Within r2SCAN ΔSCF, Zr_{La}–Sr_{La} in hexagonal La2O3 (#164) (charge 0, atom: Zr with 5 O at 2.04 to 2.20 Å, part of the defect) (remark: such values missed their lab check, which had only other elements) is found to have a core-level Zr 3d binding-energy shift (relative to Zr on La's site at charge +1) of -0.24 eV, an initial-state part of the Zr 3d shift (relative to Zr on La's site at charge +1) of -0.31 eV and a final-state (screening) part of the Zr 3d shift (relative to Zr on La's site at charge +1) of 0.07 eV.
A Zr atom (bonded to 6 O at 1.96 to 2.17 Å; 2.6 Å from the defect's centre; 0.2 Å into the amorphous SiO2 from the SiO2/Hf0.5Zr0.5O2 interface nearest the channel's lower face) at an O vacancy (charge 0; 0.8 Å into the amorphous SiO2 from the SiO2/Hf0.5Zr0.5O2 interface nearest the channel's lower face) in a stack of Hf0.5Zr0.5O2-on-SiO2 dielectric stack on the (001) surface of silicon was studied in HSE06 ΔSCF (remark: atoms' shifts narrowly missed their lab check; one small model of the interface; atoms move off their sites; a final state kept from drawing electrons into an empty level; includes this model's interface dipole), where its core-level Zr 3d binding-energy shift (relative to the mean line inside the amorphous Hf0.5Zr0.5O2 without the defect) equals 0.04 eV.
Within PBEsol ΔSCF on HSE06 geometries, a Zr atom (bonded to 7 O at 1.97 to 2.55 Å; 2.8 Å from the defect's centre; 2.9 Å into the amorphous ZrO2 from the interface) at interstitial H (charge +1; 4.6 Å into the amorphous ZrO2 from the interface) in a stack of a-ZrO2-coated a-SiO2 (remark: atoms' shifts narrowly missed their lab check; one small model of the interface) is found to have a core-level Zr 3d binding-energy shift (relative to the same atom without the defect) of 0.38 eV, an initial-state part of the Zr 3d shift (relative to the same atom without the defect) of 0.36 eV and a final-state (screening) part of the Zr 3d shift (relative to the same atom without the defect) of 0.02 eV.
Within HSE06 ΔSCF, a Zr atom (bonded to 7 O at 2.05 to 2.45 Å; 2.4 Å from the defect's centre; 4.2 Å into the orthorhombic Hf0.5Zr0.5O2 from the interface) at an O vacancy (charge +2; 3.0 Å into the orthorhombic Hf0.5Zr0.5O2 from the interface) in a stack of o-phase Hf0.5Zr0.5O2(100) on an amorphous SiO2 layer (remark: atoms' shifts narrowly missed their lab check; one small model of the interface; the alloy is an ordered stand-in) is found to have a core-level Zr 3d binding-energy shift (relative to the mean line inside the orthorhombic Hf0.5Zr0.5O2 without the defect) of 0.52 eV.
C on O's site next to interstitial H in monoclinic ZrO2 (P21/c) (charge +3, on the O site with 3 Zr at 2.05 to 2.16 Å, atom: Zr with 6 O at 2.09 to 2.17 Å and 1 C at 2.24 Å, 2.2 Å from the defect) was studied in PBEsol ΔSCF on r2SCAN geometries (remark: such values missed their lab check, which had only other elements), where its core-level Zr 3d binding-energy shift (relative to the perfect crystal) equals -0.08 eV.
Within HSE06 ΔSCF on r2SCAN geometries, V_{O}–La_{Hf} in ZrHfO4 (#7) (polar orthorhombic phase, Hf and Zr in alternate (001) planes, charge -3, on the O site with 2 Hf at 2.04 to 2.13 Å and 1 Zr at 2.17 Å, atom: Zr with 6 O at 2.07 to 2.58 Å, 2.0 Å from the defect) (remark: such values missed their lab check, which had only other elements; less sure, as charge may have moved towards the hole) is found to have a core-level Zr 3d binding-energy shift (relative to the perfect crystal) of -2.68 eV.
A Zr atom (bonded to 6 O at 2.04 to 2.24 Å; 3.6 Å from the defect's centre; 3.6 Å into the amorphous ZrO2 from the interface) at an O vacancy (charge 0; 4.2 Å into the amorphous ZrO2 from the interface) in a stack of amorphous ZrO2 on amorphous Al2O3 was studied in r2SCAN ΔSCF on HSE06 geometries (remark: atoms' shifts narrowly missed their lab check; one small model of the interface; includes a wider rearrangement of the stack), where its core-level Zr 3d binding-energy shift (relative to the mean line inside the amorphous ZrO2 without the defect) equals -0.67 eV.
Zr_{Al}–Hf_{Al} in alpha-Al2O3 (#167) (charge 0, atom: Zr with 6 O at 2.08 to 2.19 Å and 1 Hf at 2.60 Å, part of the defect) was studied in PBEsol ΔSCF on r2SCAN geometries (remark: such values missed their lab check, which had only other elements; less sure, as charge may have moved towards the hole), where its core-level Zr 3d binding-energy shift (relative to Zr on Al's site at charge +1) equals -3.18 eV.
Within r2SCAN ΔSCF, Zn on Ga's site next to Zr on Ga's site in β-Ga2O3 (C2/m) (charge 0, on the Ga site with 6 O at 1.94 to 2.07 Å, atom: Zr with 6 O at 1.97 to 2.23 Å, part of the defect) (remark: such values missed their lab check, which had only other elements) is found to have a core-level Zr 3d binding-energy shift (relative to Zr on Ga's site at charge +1) of -0.57 eV, an initial-state part of the Zr 3d shift (relative to Zr on Ga's site at charge +1) of -0.57 eV and a final-state (screening) part of the Zr 3d shift (relative to Zr on Ga's site at charge +1) of 0.00 eV.
Within PBEsol ΔSCF on r2SCAN geometries, Zr_{Hf}–Ba_{Hf} in monoclinic HfO2 (charge -2, atom: Zr with 7 O at 1.93 to 2.28 Å, part of the defect) (remark: such values missed their lab check, which had only other elements) is found to have a core-level Zr 3d binding-energy shift (relative to Zr on Hf's site at charge 0) of -0.62 eV.
V_{Al}–Zr_{Al} in AlN (charge -2, atom: Zr with 5 N at 1.93 to 2.48 Å, part of the defect) was studied in r2SCAN ΔSCF (remark: such values missed their lab check, which had only other elements), where its core-level Zr 3d binding-energy shift (relative to Zr on Al's site at charge +1) equals -1.81 eV, its initial-state part of the Zr 3d shift (relative to Zr on Al's site at charge +1) equals -1.74 eV and its final-state (screening) part of the Zr 3d shift (relative to Zr on Al's site at charge +1) equals -0.07 eV.